Computed values

Task: estimate the DFT (r2SCAN) result for interstitial Ar (Arᵢ) in Pd (Fm-3m) (lowest-energy site, kick-out configuration with Ar on the Pd site, Ar coordinated by 13 Pd, host Pd displaced from lattice sites) (remark: run without spin, though r2SCAN would give the crystal moments).
Answer: shortest Ar-Pd interatomic distance 2.87 Å and Ar offset from the closest perfect-lattice Pd position (a vacancy) 0.05 Å